Calculated properties

ordered Mg0.25Cd0.5Hg0.25Te (No. 6) by HISS -> calculated band gap 1.58 eV
Mg2Pd2Al (No. 71), +1.5% [001] uniaxial strain by HSEsol -> calculated band gap 0.00 eV